Calculated properties

Compound  Theory  Result
Σ17(410) Cu GB with S_i (site 1) + S_i (site 2)  PET-MAD (a learned potential)  mean segregation energy ΔE<sub>seg</sub> per point defect -0.933 eV; excess volume 1.56 Å
Si hopping along Si²⁺-O-Si²⁺ at a Si(001)/SiO2 interface, model A (across 10: Si-O-Si 139°)  DFT-HSE06  defect formation energy relative to the atom in c-Si 3.21 eV; energy difference for the hop (final minus initial) -0.104 eV; E<sub>mig</sub> 1.08 eV
a Σ5(310) grain boundary in Cu with C in hole 2 and S for its roomy atom  PET-MAD (a learned potential)  mean segregation energy ΔE<sub>seg</sub> per point defect -0.234 eV; GB energy 0.574 J/m2; excess volume 1.29 Å
oxygen on a monolayer of Os on Ir on Pd(111) at +6.5% strain  the mean of r²SCAN and BEEF-vdW  O adsorption energy at 1/4 ML coverage -3.54 eV; O adsorption energy (θ = 1/4 → 1/2 ML) -2.56 eV; O adsorption energy (θ = 1/2 → 1 ML) -1.42 eV; work function at 1/4 ML relative to the clean surface 0.06 eV; wavenumber of the perpendicular mode of adsorbed O at 1/4 ML 380 cm⁻¹; ΔE<sub>swap</sub> of the top two layers with O adsorbed 0.21 eV atom⁻¹
CF2 leaving H2FSi-CF3  OrbMol (a learned potential, on PBE0 structures)  activation barrier 1.217 eV; reaction energy ΔE 0.540 eV
Si/amorphous Ti<sub>0.50</sub>Si<sub>0.50</sub> interface (sample 23) with As in place of Si at site 4 of layer 2 (neighboring atoms: 2 Ti and 3 Si)  PET-MAD (a learned potential, unrelaxed)  E<sub>seg</sub> relative to the bulk -0.438 eV
a Σ3(111) grain boundary in Ir with S in hole 2  PET-MAD (a learned potential)  mean segregation energy ΔE<sub>seg</sub> per point defect -0.803 eV; excess volume 1.90 Å
Al_Si at the a-Mo<sub>0.33</sub>Si<sub>0.67</sub>/Si contact (plane 4, site 1, 4 Si neighbours, sample 3)  a tunnelling model on r²SCAN (VASP, relaxed)  base-10 logarithm of the contact resistivity in Ω·cm² -9.39
substitutional B on Si site 4 (7 Ti and 2 Si neighbors) in the film of the amorphous Ti<sub>0.50</sub>Si<sub>0.50</sub>/Si contact (sample 1)  PET-MAD (a learned potential, unrelaxed)  E<sub>seg</sub> relative to the bulk -0.43 eV
interfacial Sb in -7.0%-strained Si(110)/SiO<sub>2</sub> (hop path Si⁰→Si³⁺→O, model A, entry #43: r(Si–Si) = 2.37 Å, θ(Si–O–Si) = 145°)  PET-MAD (a learned potential)  energy difference for the hop (final minus initial) -0.406 eV; E<sub>mig</sub> 0 eV
Σ3(112) twin boundary in copper with carbon atoms occupying interstitial positions 1 and 3 in a 2-fold supercell  PET-MAD (a learned potential)  mean segregation energy ΔE<sub>seg</sub> per point defect -0.536 eV; GB energy 0.106 J/m2; excess volume 0.442 Å
Al substituting for Si in plane 4 (site 8, 4 Si neighbors) at the a-Ti<sub>0.50</sub>Si<sub>0.50</sub>/Si interface, wide sample 7  a tunnelling model on HSE06 + spin-orbit coupling  base-10 logarithm of the contact resistivity in Ω·cm² -9.10